According to r2SCAN+U, CaLaCrTiO6 [Pc, No. 7] has a root-mean-square displacement of oxygen atoms along a at 298 K of 0.076 Å, an rms displacement u_rms of O along [010] at T = 298 K of 0.080 Å and an O c-axis RMS displacement at 298 K of 0.078 Å.

According to r2SCAN+U, La4FeGa3O12 [P-1, No. 2] (at 300 K) has an intragrain lattice thermal conductivity along a for a grain size of 100 nm of 3.3 W/(m K), a b-axis κph within one 100 nm crystallite of 3.1 W/(m K) and an intragranular κ_lat along the c axis (grain size 100 nm) of 2.9 W/(m K).

According to r2SCAN+rVV10 and r2SCAN, Rb2(OH)Br [P21/m, No. 11] has an electron Fröhlich coupling constant of 3.41, an Eb (electron polaron) of 90 meV, a polaron-renormalized electron effective mass of 0.83 m₀ and a mean energy of the longitudinal polar phonons of 25 meV.

According to r2SCAN+rVV10, CuInP2Se6 [P-31c] has a formation energy per atom of -0.29 eV/atom.